Crystal & Case & Functional & Remark & pK_a at 25 °C \\
\hline
aqueous equilibrium [MoO2(HPO4)(OH)(H2O)2]⁻ ⇌ [MoO2(PO4)(OH)(H2O)]²⁻ + H2O + H⁺ & ligand, in any protonation state: phosphate & LC-ωPBE-D3(BJ)/SMD//B3LYP-D4 with no outer waters and a literature proton hydration energy & the same calculation in ωB97M-V/SMD missed its lab check; the method's mean absolute error on like measurements is 4.1 log units & 5.6 \\
the aqueous equilibrium [Cu(H2O)6]³⁺ ⇌ [Cu(OH)(H2O)5]²⁺ + H⁺ & - & PBE0-D3(BJ)/SMD//B3LYP-D4 with no outer waters and a literature proton hydration energy & the same calculation in ωB97M-V/SMD missed its lab check; the method's mean absolute error on like measurements is 4.1 log units; a ligand is largely a radical, so the oxidation state is only formal & -11.3 \\